First-principles data

Within r2SCAN+rVV10, the Ba(110)/B-terminated YB₂(0001) interface is found to have a work of separation of 2.92 J/m², a work of adhesion (at most twice the metal's surface energy) of 0.80 J/m², a contact angle of 0 degrees and a spacing of 2.23 Å.
Within HSE06 hybrid DFT, O as an interstitial at the interface of CoSi2(111) on Si(111), type A (1.95×10¹⁴ per cm²) (remark: a lone dopant may differ; an idealized interface; the same calculation in r2SCAN failed its lab check) is found to have a shift of the electron barrier (doped less clean) of -0.09 eV.
Within r2SCAN+rVV10 with HSE06 band edges, a P6₃/mmc Ti(0001) contact to Cmcm AgCuS(001) (remark: this method failed a lab check: a barrier's change between two metals on one substrate) is found to have an electron barrier of 0.81 eV and a hole barrier of 0.31 eV.
the NbZn₃/InAlAs₂(110) metal-semiconductor junction was studied in r2SCAN with HSE06 band edges (remark: this method failed its lab check), where its electron barrier equals 0.66 eV and its hole barrier equals 0.70 eV.